Calculated properties

C1 Se1 Ti1 Zr1 in P6₃mc, no. 186 by r2SCAN -> density of electronic states at ε_F 0.23 per eV per atom
B2 Nd1 Ru2 in Fddd, no. 70 by r2SCAN -> density of electronic states at ε_F 0.39 per eV per atom
Ti5SbP2 in I4/mcm by r2SCAN -> density of electronic states at ε_F 0.46 per eV per atom
Sc2 Se1 in P3̄m1, no. 164 by r2SCAN -> density of electronic states at ε_F 0.74 per eV per atom
C2 Hf4 Pd1 in Cmcm, no. 63 by r2SCAN -> density of electronic states at ε_F 0.42 per eV per atom
Gd3Ga2 in I4/mcm by r2SCAN -> density of electronic states at ε_F 0.47 per eV per atom
Zr5Ge2Te2 in Cmce by r2SCAN -> density of electronic states at ε_F 0.39 per eV per atom
Al3 Sc2 Zr1 in Imma, no. 74 by r2SCAN -> density of electronic states at ε_F 0.63 per eV per atom
Mg3Ga2 in R-3c by r2SCAN -> density of electronic states at ε_F 0.35 per eV per atom
Au4 Ga1 La2 Si3 in P4̄m2, no. 115 by r2SCAN -> density of electronic states at ε_F 0.36 per eV per atom
Cr1 Ir3 Y2 in R3̄m, no. 166 by r2SCAN -> density of electronic states at ε_F 0.63 per eV per atom
La1 Ru1 Zn4 in Cmmm, no. 65 by r2SCAN -> density of electronic states at ε_F 0.46 per eV per atom
Ca2Ni3IrAs4 in P-4m2 by r2SCAN -> density of electronic states at ε_F 0.53 per eV per atom
Fe5 Si6 V5 in Amm2, no. 38 by r2SCAN -> density of electronic states at ε_F 0.54 per eV per atom
Li2MnPtO6 in C2 by r2SCAN -> density of electronic states at ε_F 0.22 per eV per atom
As2 Ni7 Sb2 V1 in I4/mmm, no. 139 by r2SCAN -> density of electronic states at ε_F 0.58 per eV per atom